According to HSE06 + SOC, holes in thortveitite (Sc2Si2O7) (C2/m) has a Seebeck coefficient α for a doping density of 1e+18/cm³ at room temperature of 703 μV K⁻¹, a Seebeck coefficient α for a doping density of 1e+19/cm³ at room temperature of 505 μV K⁻¹, a Seebeck coefficient α for a doping density of 1e+20/cm³ at room temperature of 311 μV K⁻¹ and a Seebeck coefficient α for a doping density of 1e+21/cm³ at room temperature of 144 μV K⁻¹.